2H-AlN, Zn substituting for Al
functional: HSE06 hybrid DFT
remark: a lower state may be missing; not checked against measurements
emission width at 300 K (electron capture at charge 0): 0.54 eV

zinc-blende GeSi [F-43m], Cu on Ge's site
functional: HSE06 hybrid DFT
remark: this method missed its lab check on levels
emission width at 300 K (hole capture at charge -2): 0.20 eV

zinc-blende ZnSe, Ni substituting for Zn
functional: HSE06 hybrid DFT
remark: this method missed its lab check on levels
emission width at 300 K (hole capture at charge -1): 0.26 eV

alpha-Ga₂O₃, Pd substituting for Ga
functional: DD-RSH-CAM
emission width at 300 K (hole capture at charge 0): 0.73 eV

yttrium aluminum garnet (Y₃Al₅O₁₂), Si substituting for Al, on the 24d site with 4 O neighbours at a mean 1.77 Å
functional: DD-RSH-CAM
remark: this method missed its lab check on levels
emission width at 300 K (hole capture at charge 0): 0.68 eV

rutile TiO₂, K interstitial
functional: DD-RSH-CAM
remark: a lower state may be missing; this method missed its lab check on levels
emission width at 300 K (hole capture at charge 0): 0.70 eV

3C-SiC [F-43m], Zn on Si's site
functional: HSE06 hybrid DFT
remark: a charge may not be stable
emission width at 300 K (hole capture at charge -2): 0.36 eV

ZrO2 [Pca21], Ag on Zr's site
functional: DD-RSH-CAM
emission width at 300 K (electron capture at charge -2): 0.71 eV

tetragonal GeO₂, C substituting for Ge
functional: DD-RSH-CAM
emission width at 300 K (electron capture at charge +1): 0.81 eV

zinc-blende BAs, Zr substituting for B
functional: HSE06 hybrid DFT
remark: this method missed its lab check on levels
emission width at 300 K (hole capture at charge 0): 0.28 eV

zinc-blende GaAs [F-43m], Ru interstitial
functional: HSE06 hybrid DFT
remark: a lower state may be missing; this method missed its lab check on levels
emission width at 300 K (electron capture at charge +1): 0.25 eV

ordered Hf₀.₅Zr₀.₅O₂ [P-1], Fe interstitial, an ordered alloy
functional: DD-RSH-CAM
remark: a lower state may be missing; this method missed its lab check on levels
emission width at 300 K (electron capture at charge +3): 0.87 eV